DFT results

HSE predicts that intermetallic Ti$_5$Ru$_3$ (P4/mmm) (ε$_{biax}$ = +0.8% in the (100) plane) has a density of states within about 0.2 eV of the Fermi energy of 0.518 states/eV per atom.

GGA-PBEsol predicts that intermetallic Nb$_4$Ga$_3$ (P6/mmm) (-0.5% [1-100] uniaxial strain) has a density of states within about 0.2 eV of the Fermi energy of 0.842 states/eV per atom, a strain energy E$_s$ of 0.340 meV per atom and a uniaxial stress σ (positive in tension) of -1.031 GPa.

PBEsol+SOC gives intermetallic TaRh (Pm-3m) a density of states within about 0.2 eV of the Fermi energy of 1.428 states/eV per atom.

PBEsol+SOC predicts that intermetallic Mn$_2$CoSn (F-43m) (20 GPa) (remark: doubtful) has a density of states within about 0.2 eV of the Fermi energy of 1.103 states/eV per atom, a highest spin magnetic moment among all atomic sites of 3.000 Bohr magnetons and a max. abs. orbital moment on a single atom of 0.052 Bohr magnetons.